Calculated properties

r2SCAN gives B2 RuV (space group Pm-3m) a net magnetization of 0.40 μB/atom.
r2SCAN+U gives V2O5 (space group I4_1) a net magnetization of 0.00 μB/atom.